Mn2FeCoNi2 in P3m1, #156 / r²SCAN / formation energy: -0.09 eV/atom
ZrNbSi2Sb2 in P4mm, #99 / PBEsol / formation energy: -0.60 eV/atom
SrSnS2 in R-3m, #166 / RPA@r²SCAN (remark: doubtful: it includes the strain energy of another functional's geometry) / formation energy: -1.46 eV/atom
ScNb4Fe5 in P4/mmm / MACE-MPA-0 (machine-learned potential) / formation energy: -0.09 eV/atom
Rb3K2CuAsP in R-3m, #166, R-3m order with 100% unlike pairs / PET-MAD-S 1.6 (machine-learned potential) / formation energy: -0.42 eV/atom
MnPtSi2 in P21, #4 / r²SCAN (remark: doubtful: it includes the strain energy of another functional's geometry) / formation energy: -0.33 eV/atom
In2AlSe4 in I-4, #82 / PET-OMat-S (machine-learned potential) / formation energy: -0.59 eV/atom
Ti2PtSe6 in C2/m, #12 / HSE06+D3(BJ) / formation energy: -0.95 eV/atom
HfAlN in P4/nmm, #129 / PET-OMat-S (machine-learned potential) / formation energy: -1.03 eV/atom
Cu4In3 in I4/mmm, #139 / r²SCAN / formation energy: 0.08 eV/atom
C10H8Br2F2Sb2Pd in P-1 / LDA (remark: doubtful: it includes the strain energy of another functional's geometry) / formation energy: -0.01 eV/atom
Ba2PtCoSb2 in P-6m2, #187 / MACE-MPA-0 (machine-learned potential) / formation energy: -0.64 eV/atom
Cs2CeCl6 in P-3m1, #164 / PBEsol / formation energy: -2.09 eV/atom; vs expt.: Cs2CeCl6 (phase not stated): formation enthalpy = -1974.1 kJ/mol (298 K)
Ta2Co5NiAl4 in I4/mmm, #139 / HSE06 / formation energy: -0.30 eV/atom
CoPt4Cu3 in P3m1, #156 / PET-OMat-S (machine-learned potential) / formation energy: -0.09 eV/atom
SrPdCuAsSb in P4/nmm, #129 / HSE06 (remark: doubtful: it includes the strain energy of another functional's geometry) / formation energy: -0.72 eV/atom